r2SCAN run on amorphous InZnO_x (In/Zn = 1/1), Zn atom (bonded to 4 O; 3.45 Å from the defect) at an O vacancy (charge 0; the missing O was bonded to 3 In and 1 Zn; nearest metals Zn at 1.9 Å, In at 2.1 Å, In at 2.2 Å, In at 2.7 Å and Zn at 3.3 Å) (remark: not checked against measurements; a learned potential made the glass; the structure isn't a minimum in HSE06; it may ionize in a larger cell; with the core hole its sign may differ) finished: initial-state Zn 1s binding-energy shift (relative to its element's mean in the defect-free film) = -0.30 eV, initial-state Zn 1s binding-energy shift (relative to the same atom without the defect) = -0.05 eV
PBEsol at r2SCAN's lattice run on zinc-blende SiGe in F-43m, interstitial C, an ordered alloy, charge 0, C2v symmetry, local vibrational mode: the highest of 3 finished: harmonic wavenumber (64-site cell, one k-point) = 991 cm-1